Q: What does PBEsol ΔSCF on r²SCAN geometries give for the $\mathrm{V_{In}}$–$\mathrm{Ga_{Zn}}$ center in InGaZnO$_4$ [P2/m] (Ga and Zn ordered in rows, charge -2, on the In site with 6 O at 2.15 to 2.21 Å, atom: O with 1 Zn at 1.88 Å and 2 In at 2.06 Å, 2.4 Å from the defect) (remark: such values missed their lab check)?
A: The O 1s core-level shift relative to the same site in the perfect crystal is -1.51 eV and the O 1s BE shift referenced to the mean over O sites in the pristine host is -1.75 eV.